Q: What does harmonic transition-state theory on RPBE//rev-vdW-DF2 give for surface decomposition of AlHBr* to AlBr* + H* on the Al termination of Al₃Ti(110)?
A: The log10 of the forward rate constant in s⁻¹ at 200 °C is 10.0, the log10 of the forward rate constant in s⁻¹ at 300 °C is 10.6, the log10 of the forward rate constant in s⁻¹ at 400 °C is 11.0 and the log10 of the site-normalized backward rate constant in s⁻¹ at unit coverages, 300 °C is 11.4.

Task: estimate the DFT-LDA result for ZrO₂:Ti (Pca2₁, Ti on 9.38% of cation sites) (stress-free, one quasi-random Zr29Ti3O64 cell) (remark: not checked against measurements).
Answer: a 5.198 angstrom, b lattice parameter 4.983 angstrom and c-axis lattice constant 5.008 angstrom